crystal & symmetry & functional & remark & ΔH$_{mix}$ relative to BaCaRuO$_{4}$ (I4mm) and BaCaTiO$_{4}$ (I4mm) [meV atom⁻¹] \\
\hline
Ba$_{2}$Ca$_{2}$TiRuO$_{8}$ & #38 & DFT (PBEsol) & doubtful: it includes the strain energy of another functional's geometry & -2.699 \\